Simulation summary

At the ωB97M-V//ωB97X-D3(BJ) level, gaseous BH(OH)2 (name: dihydroxyborane) (remark: not checked against measurements) shows a vertical ionization energy of 12.28 eV and an adiabatic IP of 11.15 eV.
According to HSE06 on r2SCAN geometries, the metal with the most spin at interstitial H (charge 0; with one electron trapped on metals) in amorphous Ga₂O₃ (remark: not checked against measurements; a learned potential made the glass; this method's Ga and In couplings were 30 to 70% too small in two measured radicals; the isotropic part lacks core polarization; such forms are almost never the stable ones; some sites may ionize in a larger cell) has an isotropic ⁶⁹Ga hyperfine coupling (mean over 4 sites where that is Ga) of 2858 MHz, an isotropic ⁶⁹Ga hyperfine coupling (lowest of 4 sites where that is Ga) of 2513 MHz, an isotropic ⁶⁹Ga hyperfine coupling (highest of 4 sites where that is Ga) of 3325 MHz and a scatter (1σ) of the isotropic ⁶⁹Ga hyperfine coupling (over 4 sites where that is Ga) of 350 MHz.
At the DFT-PBEsol level, the band of the bend of OH bonded to three In (the lower in wavenumber of 2 such; 3 modes per cell) at the reacting site before the step O-H* + HfCl4 → O-HfCl3* + HCl on hydroxyl-terminated bixbyite In₂O₃(111) with 3.4 bridging OH groups per square nanometer (1.8 nm² cell) (remark: such values missed their lab check in r2SCAN+rVV10) shows an intensity-weighted band center in the harmonic approximation of 563 cm^-1.
At the transition-state theory on rev-vdW-DF2 with r2SCAN+rVV10's prefactor level, a single Pd adatom on clean GaN(101̄0) (remark: the same calculation in r2SCAN+rVV10 missed its lab check on barriers) shows a jump rate per path in the next-easiest direction after the easiest at 25 °C of 0.90 s⁻¹, a jump rate per path in the next-easiest direction after the easiest at 100 °C of 280 s⁻¹, a jump rate per path in the next-easiest direction after the easiest at 250 °C of 190000 s⁻¹ and a jump rate per path in the next-easiest direction after the easiest at 400 °C of 7e+06 s⁻¹.
According to DFT-r2SCAN, SnO₂ (tetragonal, P42/mnm) with 6.25% Sb occupancy of the Sn site (1.7×10²¹ cm⁻³) (periodic array of neutral dopants, at the undoped r2SCAN lattice, no spin-orbit coupling) (remark: the same calculation in HSE06 missed its lab check) has a calculated band gap change of the undoped host at the same electron concentration in a jellium background of -0.012 eV, an optical gap widening in a charged cell of the undoped host with as many extra electrons and a uniform positive background of 1.813 eV, a m*_opt (undoped host + jellium, same electron concentration) of 0.453 m_e and an unscreened free-carrier plasma energy of the undoped crystal with as many electrons and a uniform neutralising background of 2.29 eV.
At the DFT-r2SCAN level, an In atom (neighbours O at 2.11, 2.14, 2.15 and 2.30 Å; nearest metal Ga at 2.97 Å; 1.7 Å from the defect) with the most spin in its sphere at an O vacancy (charge +1; the missing O was bonded to 2 In and 1 Ga; nearest metals In at 1.7 Å, In at 2.1 Å, Ga at 2.1 Å, Ga at 3.2 Å and Zn at 3.4 Å) in amorphous oxide with a metal composition of In:Ga:Zn = 2:1:2 (remark: not checked against measurements; a learned potential made the glass; it may ionize in a larger cell; this method's Ga and In couplings were 30 to 70% too small in two measured radicals; the isotropic part lacks core polarization; this form is never the stable one in HSE06) shows an a_iso(¹¹⁵In) of 2494 MHz, a principal value of A(¹¹⁵In) with the smallest magnitude of 2427 MHz, a ¹¹⁵In hyperfine coupling tensor principal component (intermediate in magnitude) of 2434 MHz and a ¹¹⁵In hyperfine coupling tensor principal component (largest in magnitude) of 2622 MHz.
According to optB88-vdW//r2SCAN+rVV10, hexamethyldisilazane adsorbed on OH-terminated amorphous SiO₂ (4.1 OH nm⁻²) (1.45 nm² cell) (remark: not checked against measurements; one patch of a glass that a learned potential made; the reference surface relaxed to a lower form; the slab has a lower form) has an adsorption energy of the intact molecule, negative when bound of -1.38 eV.
According to CCSD(T)//ωB97X-D3(BJ), the gas-phase electron–CF₃CH₂CF₃ collision process yielding the CF₃CH₂CF₂⁺ fragment ion, a neutral F atom and 2 free electrons (parent molecule: 1,1,1,3,3,3-hexafluoropropane) has a thermochemical threshold Eth(0 K) of 13.67 eV.
At the r2SCAN+rVV10 level, the etch step *NbOCl + *Cl → NbOCl2(g) (the Nb is an adatom, and takes Cl from the terrace) on Nb(110) with a terrace Cl coverage of 3.3 nm⁻² (1.23 nm² cell) (remark: not checked against measurements; the open-shell product is less sure) shows an effective activation energy Ea,eff (largest uphill climb from any state to a later one, desorption included) of 5.84 eV.
According to transition-state theory with Eckart tunneling on PBE0-D3(BJ)//ωB97X-D3(BJ), gas-phase Si₂H₆ activation by Pt(CH₂CHCH₂)₂ through oxidative addition to yield Pt(CH₂CHCH₂)₂(SiH₃)₂ (remark: the same calculation in ωB97M-V missed its lab check on rates; may be far slower at low pressure) has a log10 k at 100 °C (high-pressure limit, k in cm³ molecule⁻¹ s⁻¹) of -20.3, a log10 k at 200 °C (high-pressure limit, k in cm³ molecule⁻¹ s⁻¹) of -19.1, a log10 k at 300 °C (high-pressure limit, k in cm³ molecule⁻¹ s⁻¹) of -18.3 and a log10 k at 400 °C (high-pressure limit, k in cm³ molecule⁻¹ s⁻¹) of -17.7.
At the a mean-field microkinetic model on optB88-vdW//rev-vdW-DF2 (worse than guessing on published processes) level, thermal ALD of molybdenum on Mo(110) with Cp2MoH2 as the precursor, HI as the first reactant gas and H₂ as the second (doses: 10 Pa for 2 s then 100 Pa for 10 s then 100 Pa for 10 s, with 5 s purges) (remark: this model missed its lab check; the model has no sink for the precursor's carbon, so any that stays limits growth; no growth of Mo, with solid C favoured; that may be false, as this functional puts deposition too far uphill) shows a net Mo GPC at 100 °C of 0.00 atoms/nm², a net Mo GPC at 300 °C of 0.00 atoms/nm² and a net Mo GPC at 400 °C of 0.00 atoms/nm².
According to r2SCAN+rVV10, the reaction RuO4 → RuO3* + O* at a full inhibitor layer of diethyl sulfide (bound by Et2S → C4H9S* + ½ H2; 2.7 per nm²) on bare copper(111) (1.48 nm² cell) (remark: not checked against measurements; from a constrained structure, not a true saddle; the inhibitors move aside, over an unknown barrier) has a saddle-point energy relative to the isolated reactants of -3.14 eV, an activation barrier relative to the adsorbed state of 0.59 eV and a transition-state energy difference between the inhibited and uninhibited surfaces (inhibited − uninhibited, each at its best site) of -0.33 eV.
At the r2SCAN+rVV10 level, the reaction Hf(MeCp)2Me(OMe) → Hf(MeCp)2(OMe)* + Me* (Hf(MeCp)2Me(OMe) = methoxo(methyl)bis(methylcyclopentadienyl)hafnium) on OH-terminated amorphous Al₂O₃ (7.2 OH nm⁻²) (2.22 nm² cell) (remark: this method missed its lab check on barriers; includes a rearrangement of the surface; one patch of a glass that a learned potential made; the slab has a lower form) shows an activation barrier relative to the adsorbed state of 1.11 eV.
At the LAK on r2SCAN geometries level, an O atom (bonded to 3 In and 1 Ga; to 2 In and 1 Ga without the defect; 2.80 Å from the defect) at an O vacancy holding two H (charge 0; as two H on metals; the missing O was bonded to 3 In and 1 Ga; nearest metals Ga at 1.9 Å, In at 2.2 Å, In at 2.3 Å, In at 2.5 Å and In at 3.4 Å) in amorphous InGaO_x (In/Ga = 2/1) (remark: such values missed their lab check; a learned potential made the glass) shows a ¹⁷O quadrupole coupling constant (C_Q) of 4.06 MHz.
According to DFT-r2SCAN, an O atom (bonded to 3 Ga; 3.24 Å from the defect) at an O vacancy holding one H (charge -1; as H on metal; the missing O was bonded to 3 In and 1 Ga; nearest metals Ga at 1.7 Å, In at 1.8 Å, In at 2.5 Å, Ga at 3.6 Å and Ga at 3.7 Å) in amorphous In-Ga oxide (In:Ga = 1:1) (remark: such values missed their lab check; a learned potential made the glass; metals trap two of the electrons, and in HSE06 such forms are almost never as stable as charge +1) has a ¹⁷O quadrupole coupling constant (C_Q) of 5.00 MHz and a η (EFG) of 0.49.
At the r2SCAN+rVV10 level, the reaction Si-H + CH3OH → Si-OCH3 + H2 of one molecule with one Si-H bond in hydrogenated amorphous silicon carbonitride (SiCN:H) with 39% H (modelled as Si36N22C28H54) (at one 1.49 Å bond picked for a low product, with the attacked Si bonded to 1 H, 1 N and 2 C, and the leaving H to 1 Si, at the transition state) (remark: the glass is a bond-switching model) shows an atoms-in-molecules (AIM) charge on the Si undergoing attack of 2.88 e, a Bader charge on the leaving H atom of -0.62 e, a partial charge (Bader) on the molecule's O of -1.28 e and a Bader charge on the transferred H atom of 0.56 e.